Relaxed structures from a DFT study of an O vacancy near the interface of HfO2/SiO2 on Si(001)

They can include metastable forms and reference structures, such as a clean host or a free molecule. Learned potentials proposed many of the starting structures, and made any amorphous part.

A reaction's end (H6Hf33O129Si122), relaxed in r2SCAN:
290
Lattice="10.8885 0 0 0 10.8885 0 1.0762 -0.3654 37.9438" pbc="T T T"
O 2.868 2.734 0.119
O 8.332 8.118 0.181
Si 4.047 3.86 0.268
Si 9.479 9.272 0.251
Si 1.611 1.73 0.392
Si 2.023 7.05 0.363
Si 4.12 9.39 0.4
Si 7.22 6.971 0.48
Si 7.527 1.8 0.553
Si 9.199 3.581 0.583
Si 0.26 8.151 1.527
Si 2.845 0.056 1.596
Si 5.69 2.787 1.635
Si 8.502 0.025 1.701
Si 3.047 5.467 1.707
Si 5.651 8.198 1.724
Si 0.12 2.767 1.829
Si 8.329 5.388 1.781
Si 4.287 1.385 2.96
Si 9.802 6.801 2.983
Si 1.547 9.538 2.983
Si 7.049 9.579 3.031
Si 6.943 4.11 3.142
Si 1.575 4.162 3.053
Si 4.36 6.811 3.114
Si 9.802 1.304 3.177
Si 5.645 0.036 4.369
Si 2.945 2.747 4.361
Si 8.366 2.715 4.425
Si 0.231 5.497 4.426
Si 2.929 8.198 4.372
Si 8.42 8.175 4.355
Si 0.274 -0.042 4.479
Si 5.663 5.476 4.52
Si 1.622 1.383 5.776
Si 6.996 1.374 5.768
Si 4.266 4.092 5.788
Si 9.748 4.102 5.762
Si 7.073 6.847 5.793
Si 1.583 6.856 5.77
Si 9.749 9.509 5.782
Si 4.3 9.554 5.751
Si 2.966 0.03 7.15
Si 8.376 0.01 7.102
Si 0.229 2.741 7.12
Si 5.652 2.742 7.127
Si 2.925 5.484 7.123
Si 5.677 8.203 7.126
Si 8.408 5.462 7.153
Si 0.22 8.172 7.152
Si 4.328 1.395 8.515
Si 9.73 1.375 8.466
Si 1.575 4.13 8.482
Si 7.013 4.097 8.489
Si 4.307 6.824 8.483
Si 9.757 6.823 8.529
Si 1.584 9.542 8.491
Si 7.04 9.562 8.495
Si 11.071 -0.004 9.822
Si 8.362 2.722 9.845
Si 2.969 2.802 9.83
Si 5.705 0.039 9.863
Si 5.661 5.463 9.855
Si 11.112 5.46 9.878
Si 2.964 8.194 9.851
Si 8.38 8.195 9.871
Si 1.577 1.397 11.069
Si 9.697 4.102 11.19
Si 1.598 6.836 11.216
Si 6.997 6.838 11.218
Si 4.363 9.552 11.198
Si 7.037 1.376 11.281
Si 4.327 4.126 11.269
Si 9.719 9.555 11.261
Si 2.977 0.103 12.405
Si 11.08 2.678 12.43
Si 2.978 5.536 12.612
Si 8.35 5.484 12.565
Si 5.686 8.199 12.637
Si 11.124 8.194 12.576
Si 8.341 -0.02 12.691
Si 5.686 2.748 12.652
Si 1.546 4.058 13.72
Si 1.674 9.63 13.755
Si 4.29 1.334 13.933
Si 9.794 1.351 13.918
Si 9.743 6.836 13.925
Si 7.015 4.152 14.016
Si 4.254 6.947 14.067
Si 7.014 9.504 14.154
Si 2.635 2.531 15.082
Si 10.949 5.208 15.07
Si 0.554 0.208 15.166
Si 8.733 3.003 15.163
Si 3.285 8.817 15.245
Si 5.112 10.429 15.245
Si 5.853 5.786 15.322
Si 8.25 7.864 15.454
O 1.575 1.404 15.617
O 9.851 4.11 15.668
O 7.068 6.784 15.765
H 0.848 5.839 16.153
O 3.072 3.327 16.429
O 8.159 2.228 16.48
H 5.391 -0.022 16.643
O 11.177 10.273 16.564
O 5.126 5.431 16.738
O 2.509 8.741 16.723
O 8.922 8.114 16.941
Si 1.267 9.414 17.556
O 6.468 3.564 17.917
Si 7.859 2.738 17.984
Si 2.589 3.401 17.974
O 10.038 5.925 17.982
O 1.067 4.003 18.065
Si 5.313 4.672 18.145
Si 9.799 7.515 18.178
O 11.235 8.256 18.211
O 9.22 3.489 18.48
O 2.653 1.931 18.615
O 3.822 4.24 18.649
Si 10.499 4.505 18.64
O 1.871 10.329 18.742
O 7.479 1.483 18.899
O 5.943 5.594 19.321
Si 2.009 0.823 19.587
O 9.019 7.75 19.61
O 11.417 1.399 19.976
O 6.678 10.103 19.965
Si 7.552 0.569 20.209
O 10.713 4.735 20.216
O 9.137 0.28 20.446
Si 6.37 5.206 20.843
O 2.84 0.612 20.943
Si 10.348 1.09 21.125
O 7.818 4.56 21.107
Si 9.241 8.005 21.2
Hf 6.033 8.782 21.262
O 5.25 4.192 21.468
O 6.357 6.692 21.533
O 10.398 8.989 21.547
O 7.109 1.303 21.577
O 3.302 5.904 21.613
Hf 9.72 4.508 21.843
O 4.156 8.373 21.902
O 9.918 2.442 22.001
O 7.897 8.565 22.019
O 2.768 3.284 22.135
O 9.356 6.61 22.075
Si 3.834 4.48 22.173
O 1.557 7.765 22.16
O 10.978 0.322 22.407
Si 3.035 7.3 22.371
H 4.874 1.461 22.688
O 5.726 10.104 22.695
Hf 2.992 1.128 22.866
Hf 0.664 9.275 23.134
O 11.284 4.84 23.173
Hf 7.597 6.743 23.343
O 2.558 10.003 23.345
Hf 6.601 0.917 23.423
O 1.423 1.929 23.765
O 3.801 4.79 23.823
O 6.405 5.164 23.78
O 8.817 4.929 23.918
Hf 10.34 1.588 24.065
H 3.611 2.564 24.081
O 3.367 7.35 24.055
Hf 4.454 9.317 24.131
O 8.321 1.961 24.22
Hf 1.876 3.857 24.205
O 5.923 7.749 24.16
O 5.923 2.419 24.502
Hf 10.445 6.038 24.742
O 11.448 7.863 24.657
O 8.783 7.502 24.792
O 10.55 10.609 24.77
Hf 7.395 3.759 24.933
O 3.727 0.477 24.982
Hf 5.02 6.049 24.992
O 6.201 10.505 25.13
O 10.913 3.179 25.324
O 1.406 5.57 25.472
Hf 4.372 2.409 25.797
O 5.486 4.19 26.049
Hf 2.149 7.403 26.003
O 2.581 3.184 26.057
O 3.74 8.897 26.051
O 6.806 6.199 26.26
O 3.766 6.178 26.545
O 9.784 5.959 26.619
O 8.501 9.752 26.682
O 1.399 0.829 26.8
Hf 8.316 7.556 26.778
Hf 10.434 10.408 26.798
O 7.853 3.62 26.869
O 1.25 9.165 26.86
Hf 2.972 10.565 26.88
O 9.884 1.445 27.03
Hf 6.614 10.422 27.046
Hf 0.843 2.753 27.187
O 4.659 0.966 27.311
O 6.489 8.505 27.549
Hf 6.476 4.899 27.855
O 9.974 7.925 28.023
O 7.192 1.132 28.131
O 1.916 6.947 28.085
O 10.284 3.897 28.227
Hf 8.804 2.472 28.343
O 4.808 3.624 28.406
O 2.109 3.849 28.414
Hf 3.295 5.481 28.479
O 8 6.144 28.551
Hf 9.928 5.849 28.769
O 2.671 9.796 28.85
O 5.196 6.267 28.88
O 10.574 10.338 28.886
Hf 11.684 8.525 28.983
Hf 5.573 1.962 29.159
O 5.393 10.266 29.322
O 0.92 1.854 29.363
O 7.235 3.466 29.387
Hf 5.801 8.141 29.418
O 3.78 1.453 29.916
O 11.045 6.94 30.131
Hf 2.36 2.936 30.227
O 9.224 1.871 30.251
O 2.963 5.116 30.4
O 7.428 8.17 30.396
Hf 3.656 10.305 30.433
Hf 10.883 0.487 30.587
O 9.524 4.664 30.751
O 4.427 8.434 30.87
O 0.885 9.365 30.897
O 5.841 2.51 31.224
Hf 7.916 3.24 31.382
O 1.95 0.87 31.58
O 1.056 3.697 31.631
Si 10.573 4.501 31.959
Si 7.721 8.409 31.964
O 3.492 3.359 32.09
O 7.071 4.935 32.065
Hf 11.165 7.864 32.15
O 9.869 0.121 32.288
O 2.399 7.214 32.258
O 9.177 7.859 32.263
O 7.45 9.967 32.289
Si 4.838 2.593 32.515
Hf 2.518 5.183 32.452
O 7.784 1.72 32.634
O 11.239 5.806 32.627
O 3.236 9.835 32.626
O 6.501 7.598 32.772
Si 8.391 0.26 32.921
Si 2.769 0.469 32.949
O 4.287 1.105 32.884
O 4.731 5.947 32.948
Hf 4.055 7.95 32.97
O 9.769 3.575 33.059
Si 6.381 5.937 33.095
O 5.452 3.318 33.841
O 11.222 8.719 33.938
O 1.956 0.757 34.284
O 2.447 5.204 34.417
O 8.239 0.06 34.54
O 7.202 5.829 34.501
Si 9.992 3.423 34.719
O 3.414 7.624 34.818
O 11.517 2.858 35.048
O 9.273 7.458 35.239
O 3.492 2.536 35.313
O 8.795 2.498 35.251
O 9.651 4.901 35.269
Si 1.969 1.932 35.416
Si 5.116 2.801 35.369
Si 2.446 6.45 35.443
Si 10.767 8.137 35.364
O 6.199 1.574 35.525
Si 8.502 6.051 35.466
Si 7.809 1.239 35.558
O 11.83 6.977 35.74
O 5.441 3.815 36.606
O 10.815 9.227 36.598
O 1.88 1.247 36.884
O 2.884 5.885 36.903
O 7.881 5.985 36.966
O 8.161 0.776 37.055
H 5.844 9.596 37.132
H 10.759 3.637 37.196
O 4.113 7.89 37.867

A reaction's end (H6Hf33O129Si122), relaxed in r2SCAN:
290
Lattice="10.8885 0 0 0 10.8885 0 1.0762 -0.3654 37.9438" pbc="T T T"
O 2.867 2.733 0.139
O 8.332 8.117 0.183
Si 9.475 9.273 0.246
Si 4.046 3.859 0.286
Si 1.605 1.737 0.414
Si 2.018 7.053 0.364
Si 4.117 9.392 0.404
Si 7.526 1.8 0.547
Si 7.215 6.975 0.484
Si 9.197 3.583 0.589
Si 0.256 8.153 1.528
Si 2.841 0.055 1.603
Si 5.692 2.782 1.64
Si 8.499 0.025 1.699
Si 3.041 5.47 1.712
Si 5.647 8.201 1.73
Si 0.114 2.772 1.846
Si 8.323 5.388 1.783
Si 4.287 1.381 2.965
Si 9.799 6.8 2.984
Si 1.544 9.535 2.988
Si 7.049 9.579 3.033
Si 6.943 4.106 3.146
Si 1.574 4.165 3.063
Si 4.357 6.811 3.118
Si 9.796 1.3 3.183
Si 5.645 0.032 4.374
Si 2.944 2.744 4.365
Si 8.364 2.711 4.431
Si 0.228 5.497 4.431
Si 2.927 8.195 4.377
Si 8.418 8.172 4.356
Si 5.661 5.472 4.522
Si 0.271 10.842 4.482
Si 1.621 1.378 5.778
Si 6.995 1.369 5.774
Si 4.266 4.087 5.792
Si 9.747 4.097 5.766
Si 7.073 6.842 5.793
Si 1.582 6.852 5.775
Si 4.3 9.549 5.755
Si 9.749 9.504 5.785
Si 8.376 0.002 7.106
Si 0.229 2.734 7.123
Si 5.651 2.737 7.13
Si 2.924 5.478 7.126
Si 5.676 8.196 7.129
Si 2.966 0.024 7.152
Si 8.407 5.456 7.155
Si 0.219 8.167 7.156
Si 4.328 1.387 8.517
Si 9.731 1.367 8.469
Si 1.576 4.121 8.485
Si 7.013 4.089 8.492
Si 4.309 6.815 8.485
Si 9.758 6.814 8.531
Si 1.584 9.535 8.493
Si 7.041 9.553 8.497
Si 11.071 -0.013 9.825
Si 8.363 2.713 9.847
Si 2.969 2.792 9.832
Si 5.707 0.032 9.862
Si 11.112 5.45 9.879
Si 5.662 5.453 9.857
Si 2.965 8.185 9.852
Si 8.381 8.183 9.874
Si 1.577 1.388 11.071
Si 9.699 4.091 11.193
Si 1.599 6.825 11.215
Si 7.002 6.823 11.222
Si 4.367 9.543 11.193
Si 7.04 1.365 11.282
Si 4.33 4.113 11.271
Si 9.72 9.544 11.264
Si 2.98 0.092 12.401
Si 11.08 2.667 12.434
Si 2.978 5.522 12.608
Si 8.353 5.466 12.574
Si 5.692 8.192 12.63
Si 11.124 8.18 12.577
Si 8.343 -0.031 12.693
Si 5.691 2.736 12.656
Si 1.548 4.046 13.722
Si 1.681 9.615 13.748
Si 4.293 1.318 13.931
Si 9.797 1.336 13.922
Si 9.747 6.82 13.93
Si 7.024 4.127 14.03
Si 4.263 6.933 14.049
Si 7.016 9.49 14.155
Si 2.639 2.515 15.078
Si 10.952 5.191 15.076
Si 0.563 0.192 15.161
Si 8.742 2.976 15.189
Si 3.291 8.792 15.23
Si 5.112 10.411 15.243
Si 5.858 5.776 15.307
Si 8.254 7.851 15.457
O 1.579 1.39 15.618
O 9.857 4.093 15.68
O 7.071 6.771 15.766
H 0.852 5.823 16.158
O 3.082 3.311 16.424
O 8.197 2.193 16.518
H 5.386 -0.041 16.643
O 11.19 10.252 16.556
O 5.108 5.423 16.71
O 2.507 8.692 16.702
O 8.926 8.104 16.943
Si 1.282 9.386 17.539
O 6.49 3.576 17.867
Si 7.873 2.743 18.006
Si 2.609 3.389 17.971
O 10.049 5.925 17.992
O 1.084 3.988 18.069
Si 5.324 4.668 18.114
Si 9.801 7.515 18.186
O 11.239 8.253 18.22
O 9.238 3.493 18.499
O 2.696 1.92 18.619
O 3.842 4.23 18.639
Si 10.521 4.507 18.646
O 1.923 10.302 18.706
O 7.457 1.546 18.983
O 5.965 5.6 19.273
Si 2.046 0.788 19.557
O 9.019 7.767 19.614
O 11.452 1.356 19.929
O 6.687 10.115 19.961
O 10.752 4.747 20.217
Si 7.556 0.581 20.259
O 9.151 0.292 20.442
Si 6.399 5.238 20.794
O 2.88 0.557 20.917
Si 10.39 1.079 21.093
O 7.846 4.591 21.078
Si 9.217 8.03 21.205
Hf 6.012 8.858 21.295
O 5.293 4.212 21.43
O 6.383 6.721 21.475
O 10.379 9.002 21.569
O 7.116 1.231 21.66
O 3.236 5.778 21.664
Hf 9.738 4.501 21.831
O 4.163 8.264 21.9
O 9.997 2.445 21.957
O 7.873 8.612 22.028
O 9.35 6.624 22.066
O 1.573 7.766 22.126
O 2.908 3.142 22.215
Si 3.905 4.401 22.202
O 11.061 0.321 22.364
Si 3.019 7.214 22.361
O 5.382 10.324 22.547
Hf 3.087 1.023 22.829
H 4.825 1.789 23.129
Hf 0.681 9.258 23.129
O 11.314 4.841 23.153
Hf 7.599 6.701 23.294
O 2.579 9.979 23.411
Hf 6.527 0.976 23.526
H 6.291 2.851 23.511
O 1.571 1.872 23.773
O 6.467 5.148 23.81
O 3.868 4.633 23.855
O 8.856 4.843 23.904
Hf 10.426 1.563 24.012
O 3.344 7.221 24.034
O 5.895 7.678 24.024
Hf 4.496 9.215 24.076
O 8.423 1.87 24.155
Hf 1.876 3.856 24.199
O 11.429 7.816 24.622
O 10.653 10.604 24.747
Hf 10.406 6.004 24.752
O 8.719 7.434 24.798
Hf 7.423 3.6 24.872
O 6.204 10.179 24.867
Hf 5.034 6.003 24.985
O 3.78 0.637 25.087
O 10.993 3.139 25.284
O 1.371 5.519 25.487
O 6.389 1.697 25.597
O 2.705 3.099 25.947
O 5.569 4.132 25.897
Hf 2.125 7.371 25.954
O 3.687 8.838 25.953
Hf 4.561 2.363 26.244
O 6.655 6.328 26.364
O 3.731 6.096 26.519
O 8.573 9.749 26.524
O 9.77 6.005 26.63
Hf 6.756 -0.254 26.732
Hf 8.272 7.587 26.794
O 1.232 9.142 26.838
Hf 10.474 10.443 26.783
Hf 3.006 10.51 26.834
O 1.445 0.821 26.857
O 7.926 3.697 26.865
O 9.923 1.48 27.015
Hf 0.927 2.755 27.164
O 4.735 0.648 27.485
O 6.437 8.824 27.592
Hf 6.494 4.848 27.827
O 1.869 6.953 28.048
O 9.92 7.95 28.064
O 7.315 1.048 28.214
O 5.013 3.235 28.151
O 10.373 3.931 28.212
Hf 8.834 2.51 28.336
O 2.293 3.814 28.338
Hf 3.25 5.589 28.486
O 7.984 6.125 28.539
Hf 9.92 5.868 28.772
O 2.762 9.717 28.801
O 5.172 6.276 28.855
O 10.595 10.363 28.879
Hf 11.682 8.552 28.965
Hf 5.668 1.653 29.328
O 0.943 1.898 29.357
O 7.267 3.45 29.417
Hf 5.724 8.251 29.394
O 5.412 10.441 29.814
O 3.724 1.47 29.921
O 11.071 6.961 30.119
Hf 2.384 2.97 30.219
O 9.282 1.909 30.254
O 2.942 5.113 30.39
O 7.338 8.151 30.375
Hf 3.516 10.319 30.507
Hf 10.884 0.536 30.575
O 9.531 4.691 30.749
O 4.318 8.404 30.846
O 0.975 9.387 30.869
O 5.839 2.502 31.269
Hf 7.929 3.267 31.383
O 1.941 0.872 31.624
O 1.057 3.715 31.641
Si 7.703 8.404 31.93
Si 10.576 4.522 31.961
O 3.495 3.381 32.096
O 7.068 4.943 32.075
Hf 11.171 7.886 32.126
O 9.174 7.86 32.179
O 9.884 0.097 32.266
O 2.381 7.218 32.278
O 7.467 9.959 32.278
Si 4.826 2.605 32.547
Hf 2.509 5.193 32.466
O 7.819 1.714 32.603
O 11.229 5.833 32.627
O 3.218 9.845 32.69
O 6.494 7.605 32.77
Si 8.407 0.252 32.904
O 4.259 1.132 32.946
O 4.721 5.951 32.946
Si 2.752 0.483 33.005
Hf 4.054 7.956 32.956
O 9.768 3.6 33.062
Si 6.37 5.946 33.097
O 5.442 3.337 33.867
O 11.19 8.73 33.921
O 1.926 0.769 34.329
O 2.437 5.202 34.425
O 8.244 0.07 34.526
O 7.184 5.84 34.508
Si 9.983 3.441 34.722
O 3.416 7.622 34.812
O 11.507 2.882 35.066
O 8.786 2.51 35.241
O 9.257 7.469 35.233
O 3.482 2.547 35.341
O 9.636 4.914 35.279
Si 1.954 1.955 35.447
Si 5.11 2.805 35.389
Si 2.44 6.46 35.439
Si 10.752 8.145 35.352
Si 7.808 1.244 35.549
O 6.196 1.577 35.528
Si 8.485 6.062 35.469
O 11.822 6.99 35.721
O 5.442 3.814 36.627
O 10.805 9.229 36.592
O 1.861 1.271 36.913
O 2.868 5.895 36.903
O 8.168 0.781 37.045
O 7.867 5.998 36.97
H 5.843 9.6 37.138
H 10.763 3.642 37.206
O 4.113 7.89 37.87

A reaction's end (H6Hf33O129Si122), relaxed in r2SCAN:
290
Lattice="10.8885 0 0 0 10.8885 0 1.0762 -0.3654 37.9438" pbc="T T T"
O 2.876 2.734 0.137
O 8.34 8.118 0.181
Si 9.484 9.273 0.244
Si 4.055 3.859 0.284
Si 1.613 1.737 0.412
Si 2.026 7.054 0.361
Si 4.126 9.392 0.402
Si 7.535 1.801 0.545
Si 7.223 6.976 0.482
Si 9.206 3.584 0.587
Si 0.265 8.154 1.526
Si 2.85 0.055 1.601
Si 5.7 2.783 1.638
Si 8.508 0.026 1.697
Si 3.05 5.471 1.71
Si 5.656 8.201 1.728
Si 0.123 2.773 1.844
Si 8.332 5.389 1.781
Si 4.296 1.382 2.963
Si 9.808 6.8 2.982
Si 1.552 9.535 2.986
Si 7.058 9.58 3.031
Si 6.951 4.107 3.144
Si 1.583 4.166 3.06
Si 4.366 6.811 3.116
Si 9.805 1.3 3.18
Si 5.653 0.033 4.371
Si 2.953 2.745 4.363
Si 8.372 2.712 4.429
Si 0.237 5.498 4.429
Si 2.935 8.196 4.375
Si 8.427 8.173 4.354
Si 5.669 5.472 4.52
Si 0.28 10.843 4.48
Si 1.63 1.379 5.776
Si 7.004 1.37 5.772
Si 4.275 4.088 5.79
Si 9.756 4.098 5.764
Si 7.081 6.843 5.791
Si 1.591 6.853 5.772
Si 4.308 9.55 5.752
Si 9.758 9.505 5.783
Si 2.974 0.025 7.149
Si 8.385 0.003 7.103
Si 0.237 2.735 7.121
Si 5.66 2.738 7.128
Si 2.933 5.479 7.124
Si 5.685 8.197 7.127
Si 8.416 5.457 7.153
Si 0.228 8.168 7.154
Si 4.337 1.388 8.515
Si 9.74 1.368 8.467
Si 1.585 4.122 8.483
Si 7.022 4.09 8.49
Si 4.317 6.816 8.483
Si 9.767 6.816 8.528
Si 1.593 9.536 8.491
Si 7.05 9.554 8.495
Si 11.08 -0.012 9.823
Si 8.371 2.714 9.845
Si 2.978 2.793 9.83
Si 2.974 8.186 9.85
Si 5.716 0.033 9.86
Si 5.671 5.454 9.855
Si 11.121 5.451 9.876
Si 8.39 8.185 9.871
Si 1.586 1.389 11.069
Si 9.709 4.092 11.19
Si 1.608 6.826 11.213
Si 7.011 6.824 11.219
Si 4.376 9.544 11.191
Si 7.049 1.366 11.28
Si 4.339 4.114 11.269
Si 9.729 9.545 11.261
Si 2.989 0.093 12.399
Si 11.088 2.668 12.431
Si 2.987 5.523 12.606
Si 8.362 5.468 12.57
Si 5.701 8.192 12.628
Si 11.133 8.181 12.574
Si 8.352 -0.03 12.691
Si 5.699 2.736 12.653
Si 1.557 4.047 13.72
Si 1.69 9.616 13.745
Si 4.302 1.319 13.929
Si 9.806 1.337 13.92
Si 9.756 6.822 13.928
Si 7.034 4.129 14.025
Si 4.272 6.933 14.048
Si 7.025 9.491 14.153
Si 2.648 2.516 15.076
Si 10.961 5.193 15.074
Si 0.572 0.192 15.158
Si 8.75 2.978 15.185
Si 3.3 8.792 15.228
Si 5.12 10.412 15.241
Si 5.869 5.775 15.304
Si 8.262 7.852 15.455
O 1.588 1.39 15.616
O 9.865 4.095 15.678
O 7.08 6.772 15.763
H 0.86 5.824 16.156
O 3.089 3.311 16.423
O 8.2 2.198 16.512
H 5.394 -0.041 16.641
O 11.198 10.252 16.553
O 5.122 5.417 16.708
O 2.514 8.692 16.699
O 8.934 8.105 16.942
Si 1.29 9.386 17.536
O 6.492 3.564 17.878
Si 7.88 2.739 18.004
Si 2.615 3.391 17.968
O 10.057 5.926 17.99
O 1.09 3.988 18.065
Si 5.331 4.665 18.114
Si 9.81 7.516 18.185
O 11.248 8.255 18.219
O 9.243 3.494 18.495
O 2.704 1.922 18.619
O 3.846 4.234 18.637
Si 10.527 4.507 18.643
O 1.933 10.303 18.701
O 7.477 1.534 18.974
O 5.974 5.599 19.271
Si 2.054 0.789 19.554
O 9.028 7.767 19.613
O 0.57 1.355 19.926
O 6.697 10.111 19.958
O 10.759 4.744 20.215
Si 7.567 0.577 20.256
O 9.16 0.286 20.448
Si 6.406 5.235 20.792
O 2.887 0.556 20.914
Si 10.4 1.076 21.092
O 7.853 4.588 21.077
Si 9.225 8.029 21.204
Hf 6.02 8.854 21.29
O 5.299 4.21 21.426
O 6.39 6.718 21.473
O 10.385 9.001 21.571
O 7.122 1.231 21.654
O 3.243 5.776 21.661
Hf 9.745 4.499 21.829
O 4.171 8.261 21.899
O 10.006 2.442 21.956
O 7.88 8.609 22.027
O 9.358 6.622 22.064
O 1.581 7.765 22.123
O 2.913 3.14 22.212
Si 3.912 4.398 22.199
O 11.076 0.321 22.362
Si 3.026 7.212 22.358
O 5.394 10.318 22.543
Hf 3.09 1.022 22.827
H 4.831 1.785 23.121
Hf 0.689 9.257 23.128
O 11.321 4.841 23.151
Hf 7.606 6.698 23.292
O 2.588 9.977 23.41
Hf 6.535 0.974 23.52
H 6.299 2.848 23.506
O 1.578 1.873 23.775
O 6.474 5.146 23.808
O 3.876 4.63 23.852
O 8.863 4.841 23.903
Hf 10.433 1.563 24.01
O 3.351 7.218 24.032
O 5.903 7.675 24.022
Hf 4.505 9.211 24.071
O 8.43 1.868 24.151
Hf 1.883 3.856 24.198
O 11.436 7.815 24.62
Hf 10.413 6.003 24.75
O 10.66 10.603 24.744
O 8.726 7.433 24.796
Hf 7.429 3.597 24.869
O 6.209 10.178 24.864
Hf 5.041 6.001 24.982
O 3.785 0.642 25.085
O 10.999 3.14 25.282
O 1.379 5.519 25.485
O 6.395 1.696 25.593
O 2.711 3.101 25.946
O 5.576 4.131 25.894
O 3.694 8.838 25.949
Hf 2.133 7.371 25.952
Hf 4.568 2.362 26.241
O 6.663 6.327 26.361
O 3.738 6.096 26.517
O 8.58 9.749 26.52
O 9.776 6.004 26.629
Hf 6.763 -0.254 26.729
Hf 8.278 7.586 26.791
O 1.239 9.142 26.835
Hf 10.481 10.443 26.78
Hf 3.013 10.51 26.83
O 1.451 0.821 26.855
O 7.933 3.696 26.863
O 9.93 1.479 27.012
Hf 0.934 2.755 27.163
O 4.742 0.647 27.482
O 6.445 8.823 27.589
Hf 6.501 4.847 27.825
O 1.877 6.953 28.046
O 5.02 3.235 28.149
O 9.927 7.95 28.061
O 7.322 1.048 28.211
O 10.379 3.93 28.21
Hf 8.841 2.509 28.333
O 2.299 3.815 28.337
Hf 3.257 5.589 28.484
O 7.99 6.124 28.537
Hf 9.926 5.867 28.769
O 2.768 9.717 28.798
O 5.179 6.275 28.852
O 10.602 10.363 28.877
Hf 11.689 8.552 28.963
Hf 5.675 1.652 29.325
O 0.951 1.897 29.355
O 7.274 3.449 29.415
Hf 5.732 8.25 29.391
O 5.42 10.44 29.811
O 3.731 1.469 29.919
O 11.078 6.96 30.116
Hf 2.392 2.97 30.217
O 9.289 1.908 30.251
O 2.95 5.113 30.388
O 7.346 8.152 30.373
Hf 3.524 10.318 30.504
Hf 10.891 0.536 30.572
O 9.538 4.69 30.747
O 4.325 8.404 30.842
O 0.982 9.386 30.867
O 5.846 2.501 31.267
Hf 7.937 3.266 31.381
O 1.948 0.872 31.621
O 1.065 3.714 31.639
Si 7.711 8.404 31.928
Si 10.584 4.521 31.959
O 3.503 3.38 32.094
O 7.075 4.942 32.073
Hf 11.179 7.885 32.124
O 9.181 7.86 32.178
O 9.892 0.097 32.264
O 2.389 7.218 32.275
O 7.475 9.959 32.277
Si 4.833 2.604 32.545
Hf 2.517 5.193 32.464
O 7.827 1.714 32.601
O 11.237 5.833 32.625
O 3.226 9.845 32.687
O 6.501 7.604 32.768
Si 8.415 0.251 32.902
O 4.267 1.131 32.944
O 4.728 5.951 32.944
Si 2.76 0.483 33.002
Hf 4.061 7.956 32.954
O 9.777 3.599 33.06
Si 6.378 5.945 33.096
O 5.45 3.336 33.865
O 11.197 8.73 33.919
O 1.934 0.768 34.327
O 2.445 5.202 34.423
O 8.252 0.07 34.525
O 7.192 5.84 34.506
Si 9.992 3.44 34.721
O 3.424 7.622 34.81
O 11.515 2.881 35.065
O 8.794 2.51 35.24
O 9.265 7.469 35.23
O 3.491 2.547 35.339
O 9.644 4.914 35.278
Si 10.76 8.145 35.35
Si 1.962 1.955 35.445
Si 5.118 2.805 35.387
Si 2.448 6.46 35.437
Si 7.816 1.244 35.547
O 6.204 1.576 35.526
Si 8.493 6.062 35.467
O 11.83 6.99 35.719
O 5.45 3.814 36.625
O 10.813 9.23 36.59
O 1.87 1.27 36.912
O 2.877 5.895 36.901
O 8.176 0.781 37.044
O 7.875 5.998 36.968
H 5.851 9.6 37.136
H 10.771 3.644 37.204
O 4.121 7.89 37.868
